First-principles data

| Formula | Method | Remark | Adsorption energy referenced to the free atom, for the incorporated or reconstructed state [eV] |
|---|---|---|---|
| single Ru adatom on Cu(100) with 0.25 ML Ir substituted into the top layer | r²SCAN+rVV10 | this method missed its lab check on metal adatoms; the added element's arrangement is assumed; one such structure, met by chance | -5.287 |